{"compound": "V2FeCo3", "space_group": "C2", "method": "r2SCAN meta-GGA", "remark": "doubtful", "DOS within ~0.2 eV of EF [states/eV per atom]": 0.946, "spin polarization around the Fermi energy [%]": -28.89, "max. atomic spin moment ms [μ_B]": 2.429}
{"compound": "Zr2Ti2Zn", "space_group": "Cmmm", "method": "optB88-vdW", "DOS within ~0.2 eV of EF [states/eV per atom]": 1.258}
{"compound": "Mg4PdHg2", "space_group": "R-3m", "method": "BEEF-vdW", "DOS within ~0.2 eV of EF [states/eV per atom]": 0.320, "shear modulus (VRH average) [GPa]": 19.62, "modulus of elasticity (Hill average) [GPa]": 51.70, "elastic stiffness c11 [GPa]": 81.27, "elastic stiffness c12 [GPa]": 36.24, "elastic stiffness c13 [GPa]": 24.41}
{"compound": "Ag2AuSb4", "space_group": "C2/m", "system": "+1% biaxial strain in the (001) plane, other dimensions held", "method": "HISS", "remark": "doubtful: a control may not isolate what it is meant to, or may not be quite as described", "DOS within ~0.2 eV of EF [states/eV per atom]": 0.408}
{"compound": "V4Mo3Ir2", "space_group": "P-3m1", "system": "at 8 GPa", "method": "r2SCAN meta-GGA", "DOS within ~0.2 eV of EF [states/eV per atom]": 0.837}
{"compound": "TaWSi2C4", "space_group": "P3m1", "method": "DFT (PBEsol)", "DOS within ~0.2 eV of EF [states/eV per atom]": 0.306}
{"compound": "PdCo2PtIn2", "space_group": "P3m1", "method": "HSE06 hybrid DFT", "remark": "doubtful: the cells may differ in a second way, such as a distortion that only some of them made, so their differences needn't come from the stated change", "DOS within ~0.2 eV of EF [states/eV per atom]": 0.307, "spin polarization around the Fermi energy [%]": -5.86, "max. atomic spin moment ms [μ_B]": 2.000}
{"compound": "Ti2TaFe", "space_group": "I4/mmm", "method": "MN15-L", "remark": "doubtful", "DOS within ~0.2 eV of EF [states/eV per atom]": 0.946, "spin polarization around the Fermi energy [%]": -1.54, "max. atomic spin moment ms [μ_B]": 2.081}
{"compound": "Co2PtIr2Al3", "space_group": "Pmm2", "method": "r2SCAN meta-GGA", "DOS within ~0.2 eV of EF [states/eV per atom]": 0.435, "spin polarization around the Fermi energy [%]": 1.34, "max. atomic spin moment ms [μ_B]": 1.428}
{"compound": "Ti2Co3Al", "space_group": "R-3m", "method": "DFT (PBEsol)", "DOS within ~0.2 eV of EF [states/eV per atom]": 0.916, "shear modulus (VRH average) [GPa]": 101.0, "modulus of elasticity (Hill average) [GPa]": 258.6, "elastic stiffness c11 [GPa]": 361.5, "elastic stiffness c12 [GPa]": 108.7, "elastic stiffness c13 [GPa]": 121.2}
{"compound": "NbS", "space_group": "P-6m2", "system": "+2.25% biaxial strain in the (0001) plane", "method": "WC", "DOS within ~0.2 eV of EF [states/eV per atom]": 0.671, "mean magnitude of the group velocity on the Fermi surface [10⁵ m/s]": 5.250}
{"compound": "Np2Rh2Al", "space_group": "P4/mbm", "method": "r2SCAN meta-GGA", "DOS within ~0.2 eV of EF [states/eV per atom]": 1.449, "spin polarization around the Fermi energy [%]": 56.72, "max. atomic spin moment ms [μ_B]": 3.504}
{"compound": "NbIrNiAl", "space_group": "P42/mmc", "method": "DFT (PBEsol)", "DOS within ~0.2 eV of EF [states/eV per atom]": 0.662}
{"compound": "Pb2MgSn2Se5", "space_group": "R-3m", "method": "DFT (PBEsol)", "DOS within ~0.2 eV of EF [states/eV per atom]": 0.025}
{"compound": "Ag3AsSe4", "space_group": "P-43m", "method": "DFT (PBEsol)", "remark": "doubtful", "DOS within ~0.2 eV of EF [states/eV per atom]": 0.478}
{"compound": "W6SeS3", "space_group": "Amm2", "method": "r2SCAN+rVV10", "DOS within ~0.2 eV of EF [states/eV per atom]": 0.671}
{"compound": "Nb3In", "space_group": "P4/mmm", "method": "r2SCAN+SOC", "DOS within ~0.2 eV of EF [states/eV per atom]": 0.599}
{"compound": "VCo3", "space_group": "Pm-3m", "system": "+3% biaxial strain in the (111) plane, other dimensions held", "method": "SOGGA", "DOS within ~0.2 eV of EF [states/eV per atom]": 0.977, "mean magnitude of the group velocity on the Fermi surface [10⁵ m/s]": 2.518, "strain energy [meV per atom]": 37.79, "mean biaxial stress (tension positive) [GPa]": 18.09}
{"compound": "TaNi", "space_group": "Pm-3m", "method": "HSE06 hybrid DFT", "remark": "doubtful: a missing or small moment may come from starting with too little spin, or none", "DOS within ~0.2 eV of EF [states/eV per atom]": 1.188, "mean magnitude of the group velocity on the Fermi surface [10⁵ m/s]": 3.703}
{"compound": "La3Ru2Ge3", "space_group": "C2/m", "method": "HSE06 hybrid DFT", "DOS within ~0.2 eV of EF [states/eV per atom]": 0.386}
{"compound": "AuPd3", "space_group": "Cmmm", "system": "at 1.5 GPa", "method": "LDA (VWN)", "DOS within ~0.2 eV of EF [states/eV per atom]": 1.524, "mean magnitude of the group velocity on the Fermi surface [10⁵ m/s]": 2.698}
{"compound": "Ta2GaC MAX phase", "method": "DFT (PBEsol)", "DOS within ~0.2 eV of EF [states/eV per atom]": 0.379}
{"compound": "SrMg5", "space_group": "P6/mmm", "method": "PBEsol+SOC", "DOS within ~0.2 eV of EF [states/eV per atom]": 0.566}
{"compound": "Cr2TiTe2Se2", "space_group": "Cm", "system": "-0.5% uniaxial strain along [100]", "method": "DFT (PBEsol)", "DOS within ~0.2 eV of EF [states/eV per atom]": 0.613, "spin polarization around the Fermi energy [%]": 33.08, "max. atomic spin moment ms [μ_B]": 3.154, "strain energy [meV per atom]": 0.145, "σ_uniaxial (tensile > 0) [GPa]": -0.394}